Computed values

| Compound | System | Functional | Remark | ¹⁷O quadrupolar coupling constant C$_{Q}$ [MHz] |
|---|---|---|---|---|
| monoclinic HfO$_{2}$ | rhodium at an interstitial site ($\mathrm{Rh_{i}}$), charge 0, spin 1/2, about C1 symmetry, nucleus: O with 3 Hf at 2.10 to 2.14 Å and 1 Rh at 2.22 Å, 2.22 Å from the atom with the most spin | PBEsol on HSE06 geometries | this charge is never the stable one; the sign means little, as η is near 1 | 2.50 |